Calculated properties

compound  method  equivalent oxide thickness teq [nm]
threefold-coordinated F in 2 nm HfO2 on 1.1 nm SiO2 with a +0.2 V dipole  DFT-PBEsol  1.55